DFT results

Formula; System; Functional; Closest N-Mo approach [Å]; Bader charge of the N solute [e]; Atomic volume of the N solute (Voronoi) [Å³]
interstitial N at the asymmetric 52.2° grain boundary (3 -4 0)/(2 -11 10) (Σ75) in bcc Mo; site ranked 18 of 147 from the most stable by a learned potential, 0.67 solute atoms per nm²; r²SCAN; 2.02; -1.49; 10.8